Calculated properties

With optB88-vdW, we obtain for ordered Mg0.25Zn0.75Se [R3m, #160] (on the lattice of CdZn3Se4) a computed smallest direct gap of 1.193 eV.
Calculations on Cd7S4Se3 [Imm2, #44] with HSE06 yield an energy of formation of -0.77 eV per atom.